First-principles data

r2SCAN gives the (Lu_Hf–V_O) defect complex in m-hafnium oxide (charge -1, on the O site with 4 Hf at 2.14 to 2.25 Å, atom: O with 2 Hf at 2.00 to 2.08 Å and 1 Lu at 2.16 Å, 2.2 Å from the defect) (remark: the vacancy's electrons may be shared out unevenly) a Bader charge of O (ground state) of -1.31 e and a change in the Bader charge of O (from the perfect crystal) of -0.01 e.
HISS gives V_O with added S near the a-Al₂O₃/a-In₃GaZn₂O₈ interface (a-Al₂O₃ side of interface 1, d = 0.4 Å) (remark: one site in one model; the passivant doesn't stay bonded at the defect; its depth differs with its charge; the same calculation in HSE06 missed its lab check) a transition level above valence band of amorphous In3GaZn2O8 (+6/+4) of 1.67 eV, a transition level above valence band of amorphous In3GaZn2O8 (+4/+2) of 2.33 eV and a transition level above valence band of amorphous In3GaZn2O8 (+4/0) of 2.28 eV.
rev-vdW-DF2 gives an ordered monolayer of the thiol C4H10S (R-SH → RS* + H*, R = butyl, H* on a surface anion) on bare tetragonal SrTiO3(001), SrO-ended (remark: this kind of calculation missed its lab check; at one density or more, protons moved, so the layer isn't quite the equation's product) a packing density with the lowest energy per molecule (out of 3.3 and 4.95) of 3.30 molecules/nm².
PBEsol gives polar orthorhombic (Pca21) ZrO₂ with Ba on 6.25% of the cation sites and W on 6.25% of the cation sites (stress-free, single Zr₂₈Ba₂W₂O₆₄ special quasirandom structure, collective polarization reversal through the nonpolar tetragonal intermediate) (remark: the same calculation in r2SCAN+rVV10 missed its lab check; probably an upper bound; the tetragonal structure is distorted; real films switch at far lower fields) an intrinsic coercive field from the path's steepest slope (forward) of 8.8 MV/cm and an intrinsic coercive field from the path's steepest slope (backward) of 9.3 MV/cm.
optB86b-vdW on r²SCAN geometries gives the Ga_Nb defect in tetragonal Nb₄N₃ (I4/mmm) (lowest-energy inequivalent site, rich limits bounded by the elemental phases or spontaneous vacancy formation, competing compounds not considered) (remark: not checked against measurements) a solution energy (Nb-rich, Ga from bulk Ga) of 2.67 eV and a solution energy (N-rich, Ga from bulk Ga) of 0.66 eV.
r²SCAN+rVV10 predicts that the band of the Hf-O stretch of O bonded to C and Hf (mixed with the Hf-C stretch of CH3 bonded to Hf; one mode per cell) at the reacting site after the step O-H* + Hf(MeCp)2Me(OMe) → O-Hf(MeCp)Me(OMe)* + MeCpH on hydroxylated α-cristobalite SiO₂(101) (single silanols, 4.9 OH/nm²) (simulation cell of 1.6 nm²) (remark: not checked against measurements; the product may have lower forms) has an infrared intensity (per cell, field normal to the surface) of 3.0 km/mol.
r2SCAN predicts that orthorhombic Pmc2₁ MgZnO₂ with Nb at 1.3×10²¹ cm⁻³ on 6.25% of Zn sites (ordered alloy host at its undoped r2SCAN lattice constants, with a periodic neutral impurity array) (remark: not checked against measurements) has a mean linear lattice strain if the cell were freed of 0.407 %, a lattice strain along a if the cell were freed of 0.727 %, a lattice strain along b if the cell were freed of 0.906 %, a lattice strain along c if the cell were freed of -0.412 %, a linear lattice strain per dopant density of 3.08 Å³ and a calculated change in the band gap from the dopants' lattice strain alone of -0.025 eV.
HSE06 gives a dangling bond on an As atom bonded to two Ga and one As, near the interface of Al₂O₃ deposited on the As-terminated GaAs(001) surface (1.2 Å into the GaAs from interface 1, the upper As-terminated (001) face of GaAs against Al2O3, total charge 0, reaction: As-H → bare As + H on a nearby anion) (remark: one path at one site in one model; not checked against measurements) a forward barrier of 1.59 eV, a reverse barrier of 1.14 eV and a reaction energy (final less initial state) of 0.45 eV.
optB88-vdW//rev-vdW-DF2 predicts that *CH₃CCHC(CH₃)O → *CH₃CCHCCH₃ + *O on the Co/Si-terminated CoSi₂(110) facet (remark: not checked against measurements) has a reaction energy (each species adsorbed separately) of -1.62 eV.
PBEsol predicts that randomly placed Zn atoms on Mo sites in cubic molybdenum (Im3̄m) (3.0 defects per 100 lattice sites) has a shortest distance from Zn to the nearest Zn of 2.64 Å, a shortest distance from Zn to the nearest Mo of 2.70 Å and a shortest distance from Mo to the nearest Mo of 2.63 Å.
LDA gives a two-layer stack of CdI₂-type ZnBr₂ atop HfSe₂ in antiparallel AbC AcB order (anion positions in capital letters, lowest plane first, strained to remove the lattice mismatch) (remark: not checked against measurements) a calculated band gap of 0.27 eV.
HISS predicts that O_i in amorphous InGaZnO₄ generated with a cooling rate of 3 K/ps (at a site where it rests at charge 0 as a peroxide ion, with O bonded to In at 2.19 Å, In at 2.22 Å, Zn at 2.26 Å, and O bonded to Ga at 2.10 Å, Zn at 2.11 Å) (remark: a learned potential made the glass; not checked against measurements, and a related check on crystals missed; a single hole may be bound too weakly; one site in one model) has an effective correlation energy U of -0.52 eV.
PBEsol gives diffusion of H along the Ir(111)–β-Si₃N₄(0001) coincidence boundary (25:3 coincidence cell, rotation angle 30°, Si₃N₄ strained by 3.2% and 3.2%) (remark: the same calculation in r2SCAN missed its lab check; an idealized interface) an energy of the substitutional H above the most stable state of H there of 1.35 eV.
r2SCAN predicts that an O atom (bonded to 3 In and 1 Zn at 1.95 to 2.32 Å) in amorphous indium gallium zinc oxide with an atomic ratio of In:Ga:Zn = 3:1:1 (sample 5, generated by quenching, no defect introduced) (remark: such values missed their lab check; a learned potential made the glass) has a quadrupole coupling C_Q of ¹⁷O of 2.79 MHz and a field-gradient asymmetry η of 0.61.
LAK on r²SCAN geometries gives a Ga atom (bonded to 4 O; 3.25 Å from the defect) at an O vacancy holding two H (charge +2; as one H on metal and a hydroxyl; the missing O was bonded to 3 Ga; nearest metals Ga at 1.8 Å, Ga at 1.8 Å, Ga at 2.3 Å, Ga at 2.9 Å and Ga at 3.3 Å) in amorphous Ga2O3 (remark: such values missed their lab check; a learned potential made the glass) a quadrupole coupling C_Q of ⁷¹Ga of -13.2 MHz.
HSE06 ΔSCF on r²SCAN+rVV10 geometries predicts that a C atom (in C5H16NSi, which has no bond to the surface; bonded to 3 H and Si; C-Si 1.86 Å) of reacted SiMe3(NMe2) (turned into C5H16NSi (with H from the slab, with no bond to the surface)) on GaAs(100)-(2×2), ending in As dimers with one H each (adsorbed at an areal density of 0.78/nm²) (remark: its lab check passed, but had no case like this; other products may be lower) has a core-level C 1s binding energy (from the vacuum level of the adsorbate-free surface, calibrated to one measured line) of 290.90 eV.
HSE06 ΔSCF on r²SCAN+rVV10 geometries gives a surface Ge atom (bonded to 3 Ge, and to N of the adsorbate; 0.5 Å below the adsorbate-free surface's top heavy atom; one of 2 alike) beside the adsorbed product of the step Ti(NMe2)4 → Ti(NMe2)3* + NMe2* on bare (100)-oriented germanium surface with asymmetric dimers in a primitive (2×2) pattern (adsorbed at an areal density of 0.78/nm²) (remark: its lab check passed, but had no case like this; a 3p hole stands in for the 3d one; the product may have lower forms) a core-level Ge 3d5/2 binding energy (from the vacuum level of the adsorbate-free surface, calibrated to one measured line) of 33.93 eV and a core-level Ge 3d5/2 binding-energy shift (relative to the substrate's own line) of 0.10 eV.
r²SCAN on HSE06 geometries predicts that the (Y_Al–V_Al) defect complex in aluminum nitride (charge 0, spin 3/2, about Cs symmetry, nucleus: Al with 4 N at 1.87 to 1.88 Å, 1.88 Å from the atom with the most spin, mean of 2 alike) (remark: the isotropic part lacks core polarization) has an isotropic ²⁷Al hyperfine coupling a of -9.55 MHz and an axial ²⁷Al hyperfine coupling b (A∥ = a + 2b) of 0.30 MHz.
r²SCAN ΔSCF on HSE06 geometries predicts that an O atom (bonded to 1 O at 1.43 Å and 1 Si at 1.65 Å with an angle of 107°; bonded to the added O; 1.2 Å into the amorphous SiO2 from the interface) at interstitial O (charge 0; 1.6 Å into the amorphous SiO2 from the interface) in a stack of amorphous SiO₂ film on amorphous InGaZnO₄ (remark: atoms' shifts narrowly missed their lab check; one small model of the interface; a final state kept from drawing electrons into an empty level; includes this model's interface dipole) has a core-level O 1s binding-energy shift (relative to the mean line inside the amorphous InGaZnO4 without the defect) of 3.05 eV.
rev-vdW-DF2 predicts that the reaction H2O* → OH* + H* on Ir(211) precovered with 1.6 (EtCp) per nm² (1.82 nm² cell) (remark: not checked against measurements) has a reaction energy (each species adsorbed separately) of -0.75 eV.
r²SCAN-D4/SMD//B3LYP-D4 predicts that the solution-phase reaction CH₃C(O)OOH + SiH₂F(SiH₃) → CH₃COOH + SiHF(OH)(SiH₃) (solvent: water) (pure water as a continuum only, non-dissociated solutes at 1 mol/L) (remark: checked against only a few measurements) has a Gibbs energy of reaction at 25 °C of -429.4 kJ/mol.
r²SCAN+rVV10 with HSE06 band edges gives the Ptᵢ defect in triclinic Ge₄SeS₃ (P1̄) (ordered alloy, under the most favorable growth conditions for the defect, Δμ_Pt = -1.48 eV relative to the elemental phase) (remark: a lower state may be missing; an unsure finite-size correction; not checked against measurements) a formation energy with Fermi level at valence band top (charge +4) of 1.61 eV.
r²SCAN+rVV10 predicts that a gain peak (mostly the symmetric C-H stretch of CH3 bonded to Si) in the infrared difference spectrum (after less before, reacting groups only, field normal to the surface, 20 cm-1 line width) of the step N-H* + SiMe3(NMe2) → N-SiMe3* + HNMe2 on GaN(10-10), with one NH2 on each top Ga and one H on each top N (1.0 nm² cell) (remark: not checked against measurements; the product may have lower forms) has an infrared intensity gained (per cell, as that of one line of the same height) of 3.9 km/mol.
rev-vdW-DF2 gives an ordered monolayer of the thiol C8H18S (R-SH → RS* + ½ H2, R = octyl) on Ru(101̄0) (clean surface) (coverage 4.36 molecules nm⁻², 1 per surface cell) (remark: not checked against measurements) a reaction energy per molecule (from the uncoated surface and the gas, negative if favourable) of -3.00 eV, a reaction energy per area (from the uncoated surface and the gas, negative if favourable) of -13.1 eV/nm² and a work function of the uncoated surface of 5.10 eV.